Calculated properties

K2BaCdAs2 [Pmc21] / r2SCAN+rVV10 shifted to the HSE06 gap / calculated energy difference ΔE (absorption onset minus band gap): 0.14 eV / lowest photon energy with direct absorption coefficient α_dir ≥ 10 μm⁻¹: 2.08 eV / absorption coefficient at 589 nm from direct transitions: 11 per μm / ideal solar cell efficiency for a 0.5 μm thick absorber with direct absorption only: 22.2 %